Computed values

At the r²SCAN+rVV10, from the Fermi surface level, parkerite-type Bi<sub>2</sub>Rh<sub>3</sub>S<sub>2</sub> shows a mean plasma frequency of 2.48 eV.
According to r²SCAN, from the Fermi surface, WC-type hafnium monosulfide [P-6m2] has a mean plasma frequency of 1.02 eV.
At the r²SCAN, from the Fermi surface level, zirconium diarsenide [Pnma] shows a mean plasma frequency of 1.76 eV.
At the r²SCAN, from the Fermi surface level, AlGe<sub>3</sub>Ni<sub>4</sub> [Cm] shows a mean plasma frequency of 4.84 eV.